According to r²SCAN+rVV10, a (100)-oriented surface of monoclinic LiGeSbTe₃ (space group Cm) has a surface energy per unit area of 0.4 J/m².
According to r²SCAN+rVV10, cubic ErCu₄Ag (space group F4̄3m) has a mass per unit volume of 10.23 g/cm³, a formation energy with respect to competing phases of -55 meV/atom and an electronic density of states at the Fermi level N(EF) of 0.55 per eV per atom.
At the HSE06, as a correction to r²SCAN level, the (100) surface of beta-NaVO3 (space group Pnma) (remark: the crystal distorts in a learned potential) shows an electron affinity (EA) from the HSE06 hybrid functional of 3.12 eV and a HSE06 ionization potential of the most stable surface of 7.77 eV.
At the DFT-r2SCAN level, Pd7Au5 (space group P4/mmm) (no spin) shows a mean atomic volume of 16 Å^3/atom.